Calculated properties

Crystal & Space group & Case & Method & Result \\
\hline
MgWS4 & #15 & - & GW (G0W0 from HSE06) & theoretical lowest direct bandgap 1.825 eV \\
In4NSbPAs & #8 & +0.75% uniaxial strain along [010] & DFT-r2SCAN & strain energy 0.365 meV/atom; uniaxial normal stress (compression negative) 0.619 GPa \\
B2NP & #115 & - & B3LYP & theoretical lowest direct bandgap 2.179 eV \\
Ti2NbC & #12 & - & MS-B86bl & formation energy per atom -0.44 eV atom⁻¹ \\
In2GaAsPSb & Cm & - & SOGGA & Debye characteristic temperature from elastic data 257.4 K \\
MgZn5Se2Te4 & #156 & - & DFT-r2SCAN & mh* (harmonic average over directions) 0.320 m_0 \\
MgZnSe2 & #31 & - & DFT-PBEsol & mh* (harmonic average over directions) 0.401 m_0; Hill-averaged shear modulus GH 16.00 GPa; VRH Young's modulus 40.43 GPa; ω_max(Γ) of the simulation cell 309.6 1/cm; E_mix (ref. MgSe and ZnSe, both P42/mnm) 12.73 meV/atom; longitudinal acoustic velocity (polycrystalline average) 3.463 km s⁻¹ \\
BaZnGa2Al & #119 & +1% uniaxial strain along [001] & DFT (LDA) & volume 21.0 A^3/atom \\